Crystal; Symmetry; Case; Functional; Remark; Principal ⁶⁹Ga hyperfine value (smallest in size) [MHz]; Principal ⁶⁹Ga hyperfine value (middle in size) [MHz]; Principal ⁶⁹Ga hyperfine value (largest in size) [MHz]
wurtzite GaN; P63mc; As on N's site next to P on N's site, charge +1, spin 1/2, about C1 symmetry, nucleus: Ga with 3 N at 1.92 Å and 1 As at 2.35 Å, 2.35 Å from the atom with the most spin; HSE06 hybrid DFT; the isotropic part lacks core polarization; 43.8; 44.8; 127